Calculated properties

Crystal & Symmetry & Theory & Remark & ΔE_mix vs. Cm Bi2Sb2Se3Te3 and Cm As2Sb2Se3Te3 [meV atom⁻¹] \\
\hline
monoclinic BiAs3Sb4Se6Te6 & No. 6 & r2SCAN+rVV10 & doubtful: it includes the strain energy of another functional's geometry & 14.97 \\